First-principles data

Na4CdHgSn2Se8 [P-42m]
functional: DFT-HSE06
energy relative to the composition-weighted average of Na2HgSnSe4 and Na2CdSnSe4 in their I-42m forms: 0.083 meV/atom